DFT results

WTa2N3 (P-62m) | DFT-r2SCAN | calculated density 14.52 g/cc | formation energy with respect to competing phases 77 meV atom⁻¹ | energy of cohesion 7.35 eV/atom | DOS(EF) 0.46 per eV per atom
Cs2Rh2PtGe3 (Cmcm) | DFT-PBEsol | calculated density 7.27 g/cc | formation energy with respect to competing phases 82 meV atom⁻¹ | DOS(EF) 0.25 per eV per atom
Cd26NaSe26At (F-43m) | HSEsol | calculated density 5.63 g/cc | formation energy with respect to competing phases 27 meV atom⁻¹
Be31CdTe32 (P-43m) | DFT-r2SCAN | calculated density 5.04 g/cc | formation energy with respect to competing phases 8 meV atom⁻¹ | energy of cohesion 3.45 eV/atom
GaBiO3 (I4/m) | DFT-r2SCAN | calculated density 7.70 g/cc | formation energy with respect to competing phases 35 meV atom⁻¹ | energy of cohesion 4.39 eV/atom
TiHfYKO6 (P21/c) | r²SCAN+rVV10 | calculated density 5.77 g/cc | formation energy with respect to competing phases 8 meV atom⁻¹ | energy of cohesion 6.89 eV/atom
Heusler SnCaLi2 | DFT-r2SCAN | calculated density 3.46 g/cc | formation energy with respect to competing phases -43 meV atom⁻¹ | energy of cohesion 2.70 eV/atom | DOS(EF) 0.02 per eV per atom
NbTaZnO6 (Cm) | DFT-r2SCAN | calculated density 6.99 g/cc | formation energy with respect to competing phases 22 meV atom⁻¹ | energy of cohesion 6.36 eV/atom
Mg2MnFe2H10 (P1) | DFT-r2SCAN | calculated density 3.52 g/cc | formation energy with respect to competing phases 27 meV atom⁻¹ | energy of cohesion 2.82 eV/atom
MoIn23As8Te24 (Cm) | r²SCAN+rVV10 | calculated density 5.67 g/cc | formation energy with respect to competing phases 53 meV atom⁻¹ | energy of cohesion 3.06 eV/atom | DOS(EF) 0.00 per eV per atom
RhZnF7 (Imma) | DFT-r2SCAN | calculated density 3.82 g/cc | formation energy with respect to competing phases -5 meV atom⁻¹ | energy of cohesion 3.33 eV/atom
AlNbBr8 (Cmcm) | r²SCAN+rVV10 | calculated density 3.99 g/cc | formation energy with respect to competing phases 2 meV atom⁻¹ | energy of cohesion 3.34 eV/atom
La3Co4Si2B2Br (I-4m2) | DFT-r2SCAN | calculated density 6.21 g/cc | formation energy with respect to competing phases 40 meV atom⁻¹ | energy of cohesion 5.19 eV/atom | DOS(EF) 0.49 per eV per atom
Ag2ZrCl6 (P42/mnm) | r²SCAN+rVV10 | calculated density 3.83 g/cc | formation energy with respect to competing phases 11 meV atom⁻¹ | energy of cohesion 3.74 eV/atom
ordered MgSe0.75S0.25 (P-43m) | r²SCAN+rVV10 | calculated density 3.03 g/cc | formation energy with respect to competing phases 37 meV atom⁻¹ | energy of cohesion 3.80 eV/atom
ZnCd3Ti11Mg6CsB30 (P3m1) | DFT-r2SCAN | calculated density 4.60 g/cc | formation energy with respect to competing phases 64 meV atom⁻¹ | energy of cohesion 5.56 eV/atom | DOS(EF) 0.16 per eV per atom
MoPb12KS14 (P1) | r²SCAN+rVV10 | calculated density 7.05 g/cc | formation energy with respect to competing phases 40 meV atom⁻¹ | energy of cohesion 3.79 eV/atom
Zr4Sc9KO2 (P-6m2) | DFT-r2SCAN | calculated density 4.01 g/cc | formation energy with respect to competing phases 88 meV atom⁻¹ | energy of cohesion 4.82 eV/atom | DOS(EF) 0.64 per eV per atom
Ba8Ga4HfTiTe2O24 (R-3m) | DFT-r2SCAN | calculated density 6.67 g/cc | formation energy with respect to competing phases 0 meV atom⁻¹ | energy of cohesion 5.43 eV/atom
PdBa2GeSi2 (Pmm2) | optB88-vdW | calculated density 5.34 g/cc | formation energy with respect to competing phases 27 meV atom⁻¹ | DOS(EF) 0.45 per eV per atom
fluorite CdF2 | DFT-r2SCAN | calculated density 6.39 g/cc | formation energy with respect to competing phases -860 meV atom⁻¹ | energy of cohesion 3.44 eV/atom; vs experiment: density = 6.33 g/cm³ (298 K), cohesive energy = 3.32 eV per atom (heats of formation)
AlVSi10C12 (P-42m) | DFT-r2SCAN | calculated density 3.30 g/cc | energy of cohesion 6.32 eV/atom
AuTi4B7 (P-3m1) | DFT-r2SCAN | calculated density 6.66 g/cc | energy of cohesion 6.47 eV/atom | DOS(EF) 0.23 per eV per atom
Y13BaK12SbS25 (R3) | DFT-r2SCAN | calculated density 3.26 g/cc | formation energy with respect to competing phases 21 meV atom⁻¹ | energy of cohesion 4.88 eV/atom